Calculations on gaseous BCl2(Me-amd) (name: dichloro(N,N'-dimethylacetamidinato)borane) with ωB97M-V without VV10//ωB97X-D3(BJ) (remark: not checked against measurements) yield a static electronic polarizability (α_xx + α_yy + α_zz)/3 of 16.0 Å³.

Calculations on gaseous CoMe(CO) (name: carbonyl(methyl)cobalt) with binary-encounter-Bethe (BEB) theory on Hartree-Fock orbitals with an ωB97M-V threshold (remark: not checked against measurements; Hartree-Fock's electronic state may differ from DFT's) yield a total electron impact ionisation cross-section at 10 eV of 0.128 Å², a total electron impact ionisation cross-section at 12 eV of 0.425 Å², a total electron impact ionisation cross-section at 15 eV of 1.05 Å², a total electron impact ionisation cross-section at 20 eV of 2.64 Å², a total electron impact ionisation cross-section at 30 eV of 5.25 Å² and a total electron impact ionisation cross-section at 50 eV of 7.62 Å².

Calculations on an H at an O vacancy site in amorphous In Ga oxide with In and Ga in the atomic ratio 1:1 (q = +1, d(H–Ga) = 1.66 Å, d(H–In) = 1.96 Å, d_min(H···O) = 2.58 Å) with r²SCAN (remark: a learned potential made the glass; this method's wavenumbers just missed their lab check) yield a highest harmonic vibrational frequency of H of 1609 cm^-1 and a net Bader charge of H of -0.47 e.

Calculations on the reaction [C2H3O2]* + MoCl5 → Cl* + [C2H3O2]MoCl4 at a full inhibitor layer of acetic acid (bound by AcOH + NH2* → C2H3O2* + NH3; 4.3 per nm²), less one molecule per cell, on amorphous Si₃N₄ with 4.3×10¹⁴ cm⁻² NH₂ and 4.3×10¹⁴ cm⁻² NH (A = 1.16 nm², P = 10 Pa) with transition-state theory on HSE06-D3(BJ)//r2SCAN+rVV10 (remark: not checked against measurements; its edge-sharing tetrahedra may be unusually reactive; its electronic state is in doubt; one patch of a glass that a learned potential made; the slab has a lower form; with estimated vibrations) yield a log₁₀ of the net reaction rate per surface site (s⁻¹) at 250 °C, side reactions ignored of -12.2, a log₁₀ of the net reaction rate per surface site (s⁻¹) at 400 °C, side reactions ignored of -10.0 and a log₁₀ of the net reaction rate per surface site (s⁻¹) at 550 °C, side reactions ignored of -8.5.

With RPBE, we obtain for a single Al atom adsorbed on Mo(110) (remark: the same calculation in r2SCAN+rVV10 missed its lab check on metal adatoms) an adatom adsorption energy E_ads (gas-phase atom as zero, negative if bound) of -3.533 eV.

With B3LYP-D4/C-PCM with no outer waters, we obtain for the aqueous [ZnCl₂(OH)(H₂O)]⁻ ion (singlet with a tetrahedral ligand arrangement) a minimum Zn–Cl bond length of 2.289 Å, a max. Zn-Cl bond distance of 2.294 Å, a bond distance between zinc and the hydroxyl oxygen of 1.925 Å and a Zn–OH2 bond length of 2.154 Å.

Calculations on an O atom (neighbours Ga at 1.89 Å (which has 4 O), Zn at 1.91 Å (4 O), In at 2.13 Å (5 O); 2.3 Å from the defect) at an O vacancy (charge +2; the missing O was bonded to 1 In, 1 Ga and 1 Zn; nearest metals In at 2.3 Å, Zn at 2.5 Å, Ga at 2.7 Å, In at 3.4 Å and In at 3.5 Å) in non-crystalline In–Ga–Zn oxide with [In]:[Ga]:[Zn] = 1:1:4 with r2SCAN with half a core hole (remark: such values missed their lab check; a learned potential made the glass) yield an O K-edge XAS onset shift vs. the same atom in the defect-free structure of -0.18 eV and an O K-edge absorption centroid shift relative to the same atom without the defect of 0.10 eV.

With r2SCAN + T-matrix and Boltzmann transport, we obtain for Ge on Ga's site in zinc-blende GaSb in F-43m (charge +1, no free-carrier scattering, 1e20 defects/cm³) (remark: this method missed its lab check on dopants that give free carriers; the defect's scattering is probably a little low; the change in the bonds probably reaches beyond the atoms calculated) a LTC at 300 K with a 20 nm boundary MFP of 4.39 W/m-K, a LTC at 300 K with a 100 nm boundary MFP of 10.3 W/m-K and a LTC at 300 K with a 1000 nm boundary MFP of 22.0 W/m-K.

With LAK + Boltzmann transport with a constant mean free path, we obtain for Lu₅Ge₃C in P6₃/mcm (geometry optimized at the r²SCAN level) (remark: not checked against measurements) a relative resistivity change in a transverse magnetic field (orbital effect, averaged over three axes, B times mean free path of 100 T nm) of 3.0 %, a relative resistivity change in a transverse magnetic field (orbital effect, averaged over three axes, B times mean free path of 1000 T nm) of 65 %, an ordinary (orbital) longitudinal magnetoresistance averaged over three axes at a field–mean-free-path product of 100 T nm of 1.5 % and an ordinary (orbital) longitudinal magnetoresistance averaged over three axes at a field–mean-free-path product of 1000 T nm of 22 %.

Calculations on Ca replacing In in zinc-blende indium monophosphide in F4̄3m (charge state -1, free-carrier scattering neglected, defect concentration 1 × 10²⁰ cm⁻³) with r2SCAN + T-matrix and Boltzmann transport (remark: this method missed its lab check on dopants that give free carriers; the defect's scattering is probably a little low) yield a lattice thermal conductivity reduction at 300 K of 66 % and a thermal resistivity increment ΔW (300 K) of 30 m K/kW.

Calculations on gaseous WH2⁻ (anion of: tungsten dihydride) with ωB97M-V//ωB97X-D3(BJ) yield a ground-state multiplicity of 6.

Calculations on Re replacing Si in sinoite (disilicon dinitride oxide) with r²SCAN (remark: the spin is unsure) yield an on-site magnetic moment of Re in the +2 charge state, integrated over the PAW sphere of 0.75 μ_B, an on-site magnetic moment of Re in the +1 charge state, integrated over the PAW sphere of 1.50 μ_B, an on-site magnetic moment of Re in the 0 charge state, integrated over the PAW sphere of 0.79 μ_B, an on-site magnetic moment of Re in the -2 charge state, integrated over the PAW sphere of 0.76 μ_B and an on-site magnetic moment of Re in the -4 charge state, integrated over the PAW sphere of 0.41 μ_B.

Calculations on an ordered monolayer of the thiol C12H23F3S (R-SH → RS* + H*, R = 12,12,12-trifluorododecyl, H* on a surface anion) on clean (0001) facet of α-phase Al₂O₃ (2.56 molecules per square nanometre, with 1 in the computational cell) with rev-vdW-DF2 (remark: this kind of calculation missed its lab check; such tilts were far too large) yield a cant angle of the chains from the surface normal of 61 degrees.

Calculations on an O atom (bonded to 3 In at 2.07 to 2.15 Å) in amorphous-phase In₂O₃ (no defects, quench #4) with LAK on r2SCAN geometries (remark: such values missed their lab check; a learned potential made the glass) yield a ¹⁷O quadrupolar coupling constant C_Q of 4.48 MHz.

With r2SCAN on r2SCAN+rVV10 geometries, we obtain for a surface Ga atom (bonded to 4 O, and to O of the adsorbate; 1.6 Å below the adsorbate-free surface's top heavy atom) beside reacted H2O (split into OH (on Ga and In) and H (on O)) on pristine am-InGaZnO₄ surface (coverage = 0.86/nm2) (remark: one small patch, and a learned potential made the glass; other products may be lower) an initial-state Bader charge of Ga (no core hole) of 1.89 e and a Bader charge of Ga with the core hole (hole charge included) of 2.26 e.

With r²SCAN, we obtain for P on N's site at the prismatic stacking fault on (11-20) in AlN in P63mc (with a shift of 1/2[1-101], charge 0) a phosphorus Bader net charge at the nearest site to the fault plane of -2.36 e, a distance between phosphorus and its closest atom, for P on the site nearest the fault plane of 2.169 Å, a phosphorus Bader net charge away from the fault (bulk-like site) of -2.37 e, a shortest interatomic distance to P at a site far from the fault of 2.184 Å and a defect relaxation volume away from the fault, in the bulk-like region of 15.4 Å³.